rev-vdW-DF2 run on O3 adsorbate on Ru(0001) with a preadsorbed Me-amd density of 3.1 nm⁻², 1.59 nm² cell, Me-amd: N,N'-dimethylacetamidinate (remark: includes a transfer of charge that depends on the cell, and is probably overstated; an adsorbed state may be short-lived; only a state on top of the layer, and a chemisorbed one may have been missed; it may split as it lands) finished: Bader net charge Q_ads = -0.79 e, ΔWF on adsorption = 1.19 eV, highest harmonic wavenumber of the adsorbate = 983 1/cm
HSE06 ΔSCF run on a-ZrO2 on a-Al2O3, O atom (bonded to 1 H at 1.01 Å, 1 Al at 1.82 Å and 1 Zr at 2.41 Å; bonded to the added H; 1.0 Å into the amorphous Al2O3 from the interface) at interstitial H (charge +1; 1.8 Å into the amorphous Al2O3 from the interface) in a stack (remark: atoms' shifts narrowly missed their lab check; one small model of the interface) finished: ΔBE (O 1s, same atom, with defect minus without) = 1.60 eV
harmonic transition-state theory on optB88-vdW//rev-vdW-DF2 run on Ir(hfac)(CO)2(ads) → Ir(CF3C(O)CC(CF3)O)(CO)2(ads) + H(ads) on Ir(111) bearing 7.4 Si atoms per square nanometre, 1.61 nm² cell, hfac: hexafluoroacetylacetonate (remark: the same calculation in rev-vdW-DF2 missed its lab check on clean surfaces' barriers; the surface itself rearranges; may be too fast, as any rise to the separated fragments isn't counted) finished: log10 kf(200 °C) in s⁻¹ = -6.0, log10 kf(300 °C) in s⁻¹ = -2.5, log10 kf(400 °C) in s⁻¹ = 0.0, log10 of the reactive sticking probability at 300 °C = 0.0
r²SCAN+rVV10 run on Si3N4 (amorphous, surface NH2: 4.3 nm⁻², surface NH: 4.3 nm⁻²), band of the antisymmetric N-H stretch of weakly hydrogen-bonded NH2 bonded to Si (mixed with the symmetric N-H stretch of hydrogen-bonded NH2 bonded to Si; one mode per cell) at the reacting site before the step N-H* + SiMe3(NMe2) → N-SiMe3* + HNMe2, computational cell 1.2 nm² in area (remark: such values missed their lab check in r2SCAN+rVV10; one small patch, and a learned potential made the glass) finished: harm. freq. = 3517 1/cm
r²SCAN + T-matrix run on alpha-Al2O3 [R-3c, #167], zirconium substituting for aluminum (Zr_{Al}), charge state q = 0, spin S = 1/2 (remark: not checked against measurements; leaves out scattering by the defect's spin or reorientation) finished: minimum resonant phonon-scattering frequency, sharp or broad, from the phase shifts δ(ω) = 4.2 THz
PBEsol ΔSCF on HSE06 geometries run on amorphous Al2O3 on β-Ga2O3(-201), O atom (bonded to 3 Al at 1.77 to 1.83 Å; 4.0 Å from the defect's centre; 3.0 Å into the amorphous Al2O3 from the interface) at an O vacancy (charge +2; 2.6 Å into the amorphous Al2O3 from the interface) in a stack (remark: atoms' shifts narrowly missed their lab check; one small model of the interface; the glass has partly ordered; includes a wider rearrangement of the stack) finished: ΔBE (O 1s, same atom, with defect minus without) = 1.45 eV, initial-state term of ΔEB(O 1s) relative to the same atom in the defect-free model = 1.36 eV, O 1s chemical shift due to final-state effects, relative to the same atom in the defect-free system = 0.09 eV
LAK on r²SCAN geometries run on a-In–Ga–Zn–O with cation ratio In:Ga:Zn = 5:1:6, Zn atom (bonded to 5 O; 3.57 Å from the defect) at an O vacancy holding one H (charge +1; as H on metal; the missing O was bonded to 3 In and 1 Zn; nearest metals Zn at 2.0 Å, In at 2.3 Å, In at 2.4 Å, In at 2.8 Å and In at 2.8 Å) (remark: such values missed their lab check; a learned potential made the glass; the sign means little, as η is near 1) finished: ⁶⁷Zn quadrupole coupling C_Q (eQV_zz/h) = -18.4 MHz
DFT-r2SCAN run on Pd at the Ir(111)/α-quartz SiO2(0001) coincidence interface with O-terminated SiO2, substitutional at the most loosely packed Ir site, 0.83 nm² per solute, 13:4 supercell matching, rotation 13.9°, in-plane strain in SiO2 of -0.4% and -0.4% (remark: not checked against measurements; an idealized interface, with no sites tried inside the SiO2; the partner has distorted) finished: solute segregation energy, referenced to a substitutional site in bulk Ir (negative values favour segregation) = -0.92 eV